Simulation summary

transition-state theory on r2SCAN+rVV10 with PBEsol's prefactor run on single Ti adatom at a close-packed step on the Rh(100) surface (remark: this method missed its lab check on barriers; the program warned about an electronic state; the slab's magnetism may be an artefact) finished: rate per path of hopping along the step's foot (25 °C) = 14 s⁻¹, rate per path of hopping along the step's foot (100 °C) = 3100 s⁻¹, rate per path of hopping along the step's foot (250 °C) = 1.4e+06 s⁻¹, rate per path of hopping along the step's foot (400 °C) = 4.3e+07 s⁻¹
RPBE run on MoSi2 [I4/mmm], Mo vacancy (remark: the same calculation in r2SCAN missed its lab check on diffusion in compounds; a lower path may exist; uses lower magnetic states in which it wasn't relaxed) finished: migration barrier (in the basal plane) = 5.30 eV, migration barrier (along c) = 6.94 eV
HSE06 run on Ge, fluorine at an interstitial site adjacent to a substitutional carbon dopant, at the measured lattice, charge +1, Cs symmetry, local vibrational mode: the highest of 4 finished: harmonic wavenumber (64-site cell, one k-point) = 588 cm-1
harmonic transition-state theory on r2SCAN+rVV10//rev-vdW-DF2 run on elementary step WCl₆* → WCl₅* + Cl* on the Si termination of tetragonal WSi₂(112) at 7.2 nm⁻² H precoverage, periodic surface cell of 1.24 square nanometres (remark: the same calculation in rev-vdW-DF2 missed its lab check on clean surfaces' barriers; the layer rearranges into a higher form than its reference, and a lower one may exist; any barrier to entering the layer is left out; no saddle, and the path may rise further; may be too fast, as any rise to the separated fragments isn't counted) finished: log10 of the reaction probability per collision from the gas (300 °C, if the layer doesn't block it) = 0.0
harmonic transition-state theory on RPBE//rev-vdW-DF2 run on HCHO* dissociation to CH₂* + O* on PF₃/Ir(111) with 2.9 PF₃ species/nm², periodic surface cell of 1.03 square nanometres finished: log10 of the forward rate constant in s⁻¹ (200 °C) = 2.2, log10 of the forward rate constant in s⁻¹ (300 °C) = 4.2, log10 of the forward rate constant in s⁻¹ (400 °C) = 5.5
r2SCAN with a full core hole run on amorphous In-Ga-Zn oxide (In:Ga:Zn = 3:2:1), O atom (neighbours In at 2.07 Å (which has 5 O), In at 2.16 Å (5 O), In at 2.17 Å (5 O), In at 2.30 Å (5 O)), defect-free, quenched sample 6, 1 eV broadening, energy scale calibrated to ZnO's measured peak (remark: such values missed their lab check; a learned potential made the glass) finished: onset of the O K-edge absorption (where the cross-section reaches 0.25 Mb) = 531.77 eV, centroid of the O K-edge absorption (over 528 to 548 eV) = 538.37 eV, peak energy of the O K-edge absorption (1st of 2 peaks) = 533.1 eV, peak energy of the O K-edge absorption (2nd of 2 peaks) = 538.2 eV
HSE06 run on SiO₂ on Si₀.₇₅Ge₀.₂₅(110) pseudomorphic to Si, added Cl atom (bonded to 1 Si at 2.00 Å; 4.9 Å into the amorphous SiO2 from the interface) at a Si dangling bond (backed by three O) with added Cl (charge 0; 4.6 Å into the amorphous SiO2 from the interface) in a stack (remark: one small model of the interface) finished: intrinsic-atomic-orbital (IAO) charge of Cl (ground state) = -0.27 e
ωB97M-V//r2SCAN+rVV10 run on LiF(100) surface, ligand transfer F* + Sn(CH3)4 → CH3* + SnF(CH3)3, which hands CH3 to a top Li atom (originally bonded to 5 F), in-plane supercell area: 1.18 nm2 (remark: r2SCAN+rVV10 missed its lab check on barriers; a lower path may exist) finished: activation barrier (from the adsorbed state) = 2.83 eV, transition-state energy (relative to the separated reactants) = 2.47 eV, reverse barrier (from the adsorbed products) = 0.46 eV, overall barrier (largest rise from any state to a later one, desorption included) = 2.84 eV
r2SCAN+rVV10 run on shorted FeCAP made of (001)-oriented Pca21 Hf₀.₅Zr₀.₅O₂ and (111)-oriented, tantalum-terminated TaN electrodes, 8 cation planes thick, ordered alloy, rock-salt TaN strained to fit the film, abrupt single-domain model, polarization counted from cubic fluorite, with 1 O added for each outermost cation at its top interface, polarized toward the top interface (remark: not checked against measurements; an electrode reconstructed; an electrode reconstructed in the reference capacitor; includes any change in the interface's reconstruction) finished: energy change from the stoichiometric interface (relative to O2 at 0 K, uncorrected) = -4.86 eV per O added
scalar-relativistic r2SCAN run on isolated neutral Ta–Hg diatomic system, positive sign corresponds to δ+ on Hg, lowest electronic state obtained finished: dipole moment (2.8 Å apart) = 0.79 D
optB88-vdW//rev-vdW-DF2 run on CH₃OH* dissociation to CH₂OH* + H* on CO/Mo(110) with 7.1 CO species/nm², periodic surface cell of 1.12 square nanometres (remark: the same calculation in rev-vdW-DF2 missed its lab check on clean surfaces' barriers) finished: activation barrier from the adsorbed reactant = 0.89 eV, reverse activation barrier from the separately adsorbed products = 0.80 eV, energy of the transition state less that on the clean surface, both relative to the gas = -0.32 eV
r2SCAN run on α-quartz SiO₂ [P3₂21], potassium at an interstitial site adjacent to substitutional carbon on the oxygen site, net magnetization 0 μB (q = +3), 1 μB (q = +2) (remark: it has rearranged away from the named sites; the same atoms are lower as another defect; a lower electronic state was found; the pair isn't bound at some charges; an unsure charge correction; one vibration describes it poorly; such barriers missed their lab check, and real ones can be far lower) finished: classical capture barrier from the configuration-coordinate curves (hole capture at charge +2) = 0.71 eV, Marcus capture barrier (hole capture at charge +2) = 0.49 eV
HSE06 run on beta-Ga₂O₃ [C2/m], substitutional zinc on the gallium site adjacent to substitutional silicon on the gallium site, charge +1, spin 1/2, on the Ga site with 4 O at a mean 1.84 Å and the Ga site with 4 O at a mean 1.84 Å, about C1 symmetry, nucleus: Si with 4 O at 1.63 to 1.66 Å, part of the defect, 4.72 Å from the atom with the most spin (remark: the isotropic part lacks core polarization) finished: isotropic ²⁹Si hyperfine coupling a = 0.15 MHz, axial ²⁹Si hyperfine coupling b (A∥ = a + 2b) = -0.13 MHz
r2SCAN + T-matrix and Boltzmann transport run on monoclinic HfO2 [P21/c], As on Hf's site, charge +1, no free-carrier scattering, 1e20 defects/cm³ (remark: this method missed its lab check on dopants that give free carriers; the host's anharmonic force constants fit less well than usual) finished: mean phonon-defect scattering rate from the mass change alone (1.5 THz) = 0.37 ns⁻¹, mean phonon-defect scattering rate from the mass change alone (2 THz) = 1.2 ns⁻¹, mean phonon-defect scattering rate from the mass change alone (3 THz) = 7.9 ns⁻¹, mean phonon-defect scattering rate from the mass change alone (4 THz) = 30 ns⁻¹, mean phonon-defect scattering rate from the mass change alone (6 THz) = 44 ns⁻¹, mean phonon-defect scattering rate from the mass change alone (8 THz) = 46 ns⁻¹
RPBE on rescaled r2SCAN geometries run on TaC [Fm3̄m], freestanding NW (wire axis ∥ [110], D = 1.27 nm), wire stoichiometry Ta₁₈C₁₈, 36-atom 1D unit cell, alternative spin state, summed moment 0.21 μB/cell, max. local moment 0.14 μB (remark: functionals differ widely on its moments; its moments gain little, and may vanish with more k-points) finished: relative energy per 36-atom cell (above its nonmagnetic state) = 0.002 eV
DD-r2SCAN run on GaN, substitutional sulfur on the nitrogen site adjacent to substitutional manganese on the gallium site, net magnetization 3 μB (q = +2), 4 μB (q = +1) (remark: the pair isn't bound at some charges; such values missed their lab check) finished: emission width at 0 K (electron capture at charge +2) = 0.43 eV
r2SCAN+rVV10 on r2SCAN geometries run on LiTaO3 [R3c], cleavage through a sheet of interstitial H in the (01-12) plane, LiNbO3-type structure, 7.12 H per nm² or 2 per primitive cell of the plane, neutral cell, cut between atomic planes 1.03 Å apart, with Li outermost on one side and O on the other (remark: not checked against measurements; may depend on the slab's thickness) finished: change in the rigid work of separation per H atom (from the pure crystal's) = -0.91 eV
rev-vdW-DF2 run on InGaZnO₄ (amorphous, surface OH: 6.9 nm⁻²), band of the antisymmetric C-H stretch of CH3 bonded to Si (4 modes per cell) at the reacting site before the step O-H* + O-SiMe2(NMe2)* → (O)2SiMe2* + HNMe2 (earlier: SiMe2(NMe2)2 binds at O-H and loses NMe2 as HNMe2), slab model with a cell area of 1.2 nm² (remark: such values missed their lab check in r2SCAN+rVV10; one small patch, and a learned potential made the glass) finished: harmonic wavenumber (intensity-weighted mean) = 3011 cm-1
HSE06 on r2SCAN geometries run on amorphous In-Ga-Zn oxide (In:Ga:Zn = 1:4:1), H atom (neighbours Ga at 1.60 Å (which has 3 O), In at 2.06 Å (5 O); nearest O at 2.66 and 2.69 Å) at an O vacancy holding one H (charge 0; as H on metal; the missing O was bonded to 1 In and 2 Ga; nearest metals Ga at 1.7 Å, In at 2.2 Å, Ga at 2.9 Å, Ga at 3.2 Å and Ga at 3.6 Å) (remark: a learned potential made the glass; it may ionize in a larger cell; this form is never the stable one in HSE06) finished: net s spin on the atom (in its PAW sphere) = 0.001 electrons
HSE06 run on h-BN [P6₃/mmc], vacancy on the boron sublattice, total magnetic moment 1 μB for q = -2 and 0 μB for q = -3, metastable configuration at q = -2 (remark: an unsure charge correction) finished: mass-weighted displacement ΔQ between the charge states (-2/-3) = 4.76 amu^½ Å, largest displacement of an atom between the charge states (-2/-3) = 0.84 Å
HSE06 run on oxygen vacancy with an added nitrogen atom near the interface of orthorhombic Hf₀.₅Zr₀.₅O₂(100) deposited on amorphous Al₂O₃, within non-crystalline Al₂O₃, 0.7 Å from interface no. 1 (remark: one site in one model; a lower structure may be missing; the passivant doesn't stay bonded at the defect; not checked against measurements) finished: binding energy (positive if bound) relative to a free N atom (Fermi level at the VBM of orthorhombic Hf0.5Zr0.5O2) = 5.99 eV
LAK on r2SCAN geometries run on amorphous indium gallium oxide with an atomic In:Ga ratio of 1:1, Ga atom (bonded to 4 O; 3.65 Å from the defect) at interstitial H (charge +1; as a hydroxyl; nearest metals Ga at 2.5 Å, In at 2.6 Å, Ga at 2.6 Å, Ga at 2.7 Å and In at 2.8 Å) (remark: such values missed their lab check; a learned potential made the glass; includes a lasting rearrangement of the glass) finished: quadrupole coupling C_Q of ⁷¹Ga = -8.2 MHz
r2SCAN-D4/SMD//B3LYP-D4 with no outer waters run on the aqueous half-reaction [Sn(HPO4)(OH)3(H2O)2]⁻ + 2 H⁺ + 2 e⁻ ⇌ [Sn(HPO4)(OH)(H2O)]⁻ + 3 H2O, ligand, in any protonation state: phosphate (remark: the same calculation in ωB97M-V/SMD missed its lab check; the method's mean absolute error on like measurements is 0.26 V) finished: standard reduction potential vs SHE = 0.21 V
r2SCAN molecular dynamics run on clean TiN(100) surface, one impact of a neutral 25 eV Kr atom, polar angle 0°, impact parameter 1.08 Å relative to the outermost N and 1.12 Å relative to Ti 0.2 Å below the top, 0 K, depth referenced to the highest host atom (negative above) (remark: one trajectory, not a mean) finished: kinetic energy of the slab (at 261.1 fs) = 5.69 eV
PBEsol run on Co [Fm-3m], open step along [11-2] on the (111) surface, unreconstructed, one layer high, from the vicinal (132) surface with terraces 4.9 Å wide, for the Co atom with 8 neighbours within 2.94 Å finished: outward displacement from the bulk site (normal to the vicinal surface) = -0.08 Å, mean change in its bond lengths from the bulk = -1.7 %, centre of its occupied d states (relative to the Fermi level) = -2.05 eV, atomic magnetic moment = 1.74 μB
r2SCAN+rVV10//rev-vdW-DF2 run on adsorbed CHOH on Ru(0001) bearing 0.6 preadsorbed 4-isopropyltoluene (p-cymene) molecules per nm², 1.59 nm² cell, cymene: p-cymene (remark: the same calculation in rev-vdW-DF2 missed its lab check on clean surfaces; an adsorbed state may be short-lived) finished: formation energy (against CH4(g), H2O(g) and H2(g)) = 1.35 eV
G0W0@ωB97X-D3(BJ)//ωB97X-D3(BJ) run on gaseous Sb(SH), name: (sulfanyl)antimony (remark: not checked against measurements) finished: binding energy of occupied level 1 (counted from the highest, with levels of like energy grouped) = 8.0 eV, binding energy of occupied level 2 (counted from the highest, with levels of like energy grouped) = 8.7 eV, binding energy of occupied level 3 (counted from the highest, with levels of like energy grouped) = 10.0 eV, binding energy of occupied level 4 (counted from the highest, with levels of like energy grouped) = 10.7 eV, binding energy of occupied level 5 (counted from the highest, with levels of like energy grouped) = 11.1 eV, binding energy of occupied level 6 (counted from the highest, with levels of like energy grouped) = 13.7 eV
HSE06 at r2SCAN's lattice run on MgO, substitutional lithium on the magnesium site adjacent to substitutional boron on the magnesium site, charge 0, Cs symmetry, local vibrational mode: the 3rd highest of 4, mostly of atoms other than the defect's B and Li (remark: its lab check passed, but had no case like this) finished: harmonic wavenumber = 870 cm-1
RPBE//rev-vdW-DF2 run on SiBr₃CH₃(ads) → SiBr₃(ads) + CH₃(ads) on ZrSi₂(021) (Si termination, axis order c < a < b) (remark: only an estimate, as no saddle converged; further bonds break past the saddle) finished: energy of the transition state relative to the gas-phase reactant = 2.09 eV
HSE06 run on monoclinic ZrO₂, substitutional yttrium on the zirconium site, charge 0, spin 1/2, about C1 symmetry, nucleus: O with 2 Zr at 2.17 to 2.19 Å and 1 Y at 2.37 Å, with the most spin (remark: a lower, rearranged state exists) finished: isotropic ¹⁷O hyperfine coupling a = -42.9 MHz, axial ¹⁷O hyperfine coupling b (A∥ = a + 2b) = -121 MHz, quadrupole coupling eQVzz/h of ¹⁷O = -14.8 MHz, field-gradient asymmetry η = 0.26, net spin on the atom (in its Voronoi cell) = 0.825 electrons, net s spin on the atom (in its PAW sphere) = 0.011 electrons
HSE06 run on argutite (GeO₂), substitutional mercury on the germanium site, charge 0, spin 1, about D2h symmetry, nucleus: Ge with 6 O at 1.84 to 1.91 Å, 3.49 Å from the atom with the most spin, mean of 4 alike finished: quadrupole coupling eQVzz/h of ⁷³Ge = 25.8 MHz, field-gradient asymmetry η = 0.39, net spin on the atom (in its Voronoi cell) = 0.001 electrons, net s spin on the atom (in its PAW sphere) = -0.001 electrons, net d spin on the atom (in its PAW sphere) = 0.002 electrons
B3LYP-D4/C-PCM run on the intermediate in the aqueous cleavage of the Si-H bond of SiH(OH)2-H by HF2⁻, 3 further explicit waters, etchant at 1 mol/L, associative path; at this point: adduct finished: Si-H distance (bond to the leaving group) = 1.482 Å, Si-F distance (new bond) = 1.779 Å, angle between the new bond and the bond to the leaving group = 90 degrees